Calculated properties

VSe2, I substituting for Se in a sheet, 12.5% I; PBEsol (remark: doubtful); work function φ 4.9 eV
K₂MgSnTe₄ [I4̄2m, tetragonal], (100) face, thickness t = 12.8 Å; SOGGA; VBM depth below vacuum 5.3 eV
In5GaP4As2 [P-4m2], neutral In vacancy (next to 4 As), 24-atom cell, from the pure elements; PBEsol; formation energy 3.2 eV
Pd₈PtZn₂ [C2/m, monoclinic], (100) face, thickness t = 6.7 Å; mBEEF (remark: doubtful: it includes the strain energy of another functional's geometry); surface formation energy 1.6 J/m2
Cu₂LuO₂S₂Sc [P4mm, tetragonal]; PBEsol; volume per atom 14 Å^3/atom
AlCa₆Zn [C2/m, monoclinic], neutral calcium-on-zinc antisite, supercell of 32 atoms; HSE12s; DOS within ~0.4 eV of E_F 0.681 states/eV per atom
NTi₃Zn₂ [P4₁32, cubic], neutral zinc-site vacancy, supercell of 24 atoms; PBEsol; DOS within ~0.4 eV of E_F 0.943 states/eV per atom
NbSi₆Ti₅ [Immm, orthorhombic], neutral carbon interstitial, supercell of 24 atoms; r²SCAN; greatest distance moved by any host atom 0.393 angstrom
YMnGeO5 [P-1], neutral Mn-on-Ge antisite, 32-atom cell, from the pure elements; r2SCAN+rVV10 (remark: doubtful: it includes the strain energy of another functional's geometry); formation energy 0.6 eV
Ag₃BiCd₂O₆ [C2/m, monoclinic]; PBEsol; K_0 101 GPa
Br₃NiRb [P6₃/mmc, hexagonal], neutral nickel-site vacancy, supercell of 30 atoms; r²SCAN (remark: not the ground state); average outward displacement of the defect's nearest neighbors 0.184 angstrom; greatest distance moved by any host atom 0.241 angstrom
Hf₂MgZr [P4mm, tetragonal], (110) face, thickness t = 4.4 Å; HSE06; DOS within ~0.2 eV of E_F 0.781 states/eV per atom
Al₂In₄N₃P₃ [Cm, monoclinic], neutral indium-site vacancy (next to 1 N and 3 P), supercell of 36 atoms; r²SCAN; average outward displacement of the defect's nearest neighbors -0.483 angstrom; greatest distance moved by any host atom 1.500 angstrom
BaO₆PtTe [P312, trigonal], (112̄0) face, thickness t = 10.5 Å; optPBE-vdW (remark: doubtful: the cells may differ in a second way, such as a distortion that only some of them made, so their differences needn't come from the stated change); theoretical bandgap 0.8 eV
GeSe₁₀Sn₄ [C2/m, monoclinic]; rVV10; theoretical bandgap 0.0 eV
CuMg₅Rh₆ [C2/m, monoclinic], substitutional palladium on the rhodium site (next to 2 Cu, 6 Mg and 6 Rh), 1/12 substitution; r²SCAN; DOS within ~0.4 eV of E_F 0.736 states/eV per atom
GaPd₂Sc [P6₃/mmc, hexagonal], (101̄0) face, thickness t = 11.1 Å; r2SCAN+D3(BJ); DOS within ~0.2 eV of E_F 0.628 states/eV per atom
As₃La₄Se [P2/c, monoclinic], neutral arsenic-on-selenium antisite, 32-atom supercell, elemental reference states; r²SCAN; formation energy 1.1 eV
SrYIr4 [F-43m], Ba substituting for Sr, 1 in 4; HSE06; substitution energy 0.9 eV
Be₂PbSb₄Sn [I4̄, tetragonal]; r²SCAN; DOS within ~0.4 eV of E_F 0.096 states/eV per atom; mixing enthalpy with respect to I4̄2d BeSnSb₂ and I4̄2d BePbSb₂ 1.091 meV/atom
CoPd3 [I4/mmm], (100) surface, 7.6 Å film; mBEEF; DOS within ~0.2 eV of E_F 0.954 states/eV per atom; spin polarisation near the Fermi level -63.93 %; max. atomic spin moment m_s 2.292 μB
AgTi₄Zn [P4/mmm, tetragonal], (110) face, thickness t = 6.2 Å; PBEsol; surface formation energy 2.1 J/m2
CsMnO6At [P312], neutral Cs interstitial, 27-atom cell; BEEF-vdW; cell spin magnetic moment 8 μB; max. atomic spin moment m_s 2.502 μB
Sr2Pt3Sn [R-3m], neutral Sr vacancy, 24-atom cell; MS0; DOS within ~0.4 eV of E_F 0.440 states/eV per atom
Mg₂O₈SrV₂ [R3m, rhombohedral]; WC (remark: doubtful: it includes the strain energy of another functional's geometry); E_form -2.5 eV per atom
CCrMoN [P3m1, trigonal], (112̄0) face, thickness t = 8.3 Å; LDA; DOS within ~0.2 eV of E_F 0.510 states/eV per atom
Ge₁₁Sn [R3, rhombohedral]; HSE06; DOS within ~0.4 eV of E_F 0.017 states/eV per atom
AuAg5 [P4/mmm], (110) surface, 8.1 Å film; r²SCAN; ⟨d_NN⟩ 2.858 angstrom; z_max − z_min of the slab's atomic positions 6.104 angstrom; shortest interatomic distance 2.845 angstrom
O₅RuW [Amm2, orthorhombic]; PBEsol; E_form -1.6 eV per atom
ZnAlNO [Pca21], (100) surface, 5.5 Å film; r²SCAN; E_vac − E_CBM 3.1 eV
AlNbO₄ [F4̄3m, cubic], substitutional phosphorus on the oxygen site, 1/16 substitution; LAK; cell spin magnetic moment 1 μB
Se₂Te [C2/m, monoclinic]; evGW0@r2SCAN; theoretical bandgap 0.6 eV